Computed values

Crystal  Theory  Remark  Result
Co2Al9(101) [P21/c]/lithium oxide (111) [Fm-3m]  r2SCAN+rVV10 with HSE06 band edges  this method failed a lab check: a barrier's change between two metals on one substrate  electron barrier 3.06 eV; hole barrier 3.61 eV
amorphous Ga0.7Y0.3O1.5 on GaN  r2SCAN with hybrid band edges  a learned potential made the glass; this method failed a lab check: barrier for electrons  electron barrier 0.842 eV
Ru7B3(11-20) [P63mc]/Te3SeO8(001) [P-1]  r2SCAN+rVV10 with HSE06 band edges  this method failed a lab check: a barrier's change between two metals on one substrate  electron barrier 1.58 eV; hole barrier 2.33 eV
amorphous gallium oxide in contact with 1L tungsten diselenide  r2SCAN with hybrid band edges  a learned potential made the glass; this method failed its lab check  electron barrier -0.771 eV; hole barrier 3.694 eV